DFT results

Compound  Symmetry  System  Functional  Vacuum work function [eV]
AlNi2Ho2  Immm  (112) surface, NM calculation  r²SCAN  3.60